{"formula": "Ir(acac)(CO)2* → Ir(acac)(CO)* + CO* on Ir(211) with 6.6 CH3 nm⁻² preadsorbed", "case": "1.82 nm² cell, acac: acetylacetonate", "xc": "harmonic transition-state theory on r2SCAN+rVV10//rev-vdW-DF2", "remark": "the same calculation in rev-vdW-DF2 missed its lab check on clean surfaces' barriers; may be too fast, as any rise to the separated fragments isn't counted", "log10 of the forward rate constant in s⁻¹ (200 °C)": 12.1, "log10 of the forward rate constant in s⁻¹ (300 °C)": 12.3, "log10 of the forward rate constant in s⁻¹ (400 °C)": 12.3, "log10 of the reaction probability per collision from the gas (300 °C, if the layer doesn't block it)": 0.0}
{"formula": "the reaction CH3CH2I* → CH2CH2I* + H* on Mo(110) precovered with 2.3 acac per nm²", "case": "1.75 nm² cell, acac: acetylacetonate", "xc": "harmonic transition-state theory on r2SCAN+rVV10//rev-vdW-DF2", "remark": "the same calculation in rev-vdW-DF2 missed its lab check on clean surfaces' barriers; the layer has a lower arrangement that the search missed; the path may rise further; only an estimate, as no saddle converged; may be too fast, as any rise to the separated fragments isn't counted; a reactant or product has no intact minimum; further bonds break past the saddle", "log10 of the forward rate constant in s⁻¹ (200 °C)": 10.4, "log10 of the forward rate constant in s⁻¹ (300 °C)": 10.6, "log10 of the forward rate constant in s⁻¹ (400 °C)": 10.7}
{"formula": "HCOOH(ads) → CHOH(ads) + O(ads) on Ru(10-15) with 1.2 nm⁻² of preadsorbed 2,4-dimethylpentadienyl", "case": "1.69 nm² cell, dmpd: 2,4-dimethylpentadienyl", "xc": "harmonic transition-state theory on rev-vdW-DF2", "remark": "this method missed its lab check on clean surfaces' barriers", "log10 of the forward rate constant in s⁻¹ (200 °C)": 4.9, "log10 of the forward rate constant in s⁻¹ (300 °C)": 6.3, "log10 of the forward rate constant in s⁻¹ (400 °C)": 7.3, "log10 of the backward rate constant in s⁻¹ (300 °C, per site at unit coverages)": -0.6}
{"formula": "formation of 2 NH2* from N2H4* on Rh(211) at a precoverage of 9.4 NH nm⁻²", "case": "slab cell with a surface area of 1.07 nm²", "xc": "harmonic transition-state theory on r2SCAN+rVV10//rev-vdW-DF2", "remark": "the same calculation in rev-vdW-DF2 missed its lab check on clean surfaces' barriers; the barrier may be too high, as the path starts above the reactants' lowest state; the layer rearranges into a higher form than its reference, and a lower one may exist; the slab's lower magnetic state isn't used", "log10 of the forward rate constant in s⁻¹ (200 °C)": 3.1, "log10 of the forward rate constant in s⁻¹ (300 °C)": 4.8, "log10 of the forward rate constant in s⁻¹ (400 °C)": 5.9, "log10 of the backward rate constant in s⁻¹ (300 °C, per site at unit coverages)": -9.2}
{"formula": "reaction Hf(HCl)Cp(NH)Cl2* → HfCp(NH)Cl2* + HCl* on Hf/N-terminated HfN(100)", "xc": "harmonic transition-state theory on optB88-vdW//rev-vdW-DF2", "remark": "the same calculation in rev-vdW-DF2 missed its lab check on barriers; an adsorbate's ring lies on the surface, and has nearly left its metal; the barrier may be far too high, as the path may not begin at the reactant's lowest pose; only an estimate, as no saddle converged; a reactant or product has no intact minimum", "log10 of the forward rate constant in s⁻¹ (200 °C)": 6.7, "log10 of the forward rate constant in s⁻¹ (300 °C)": 7.7, "log10 of the forward rate constant in s⁻¹ (400 °C)": 8.4}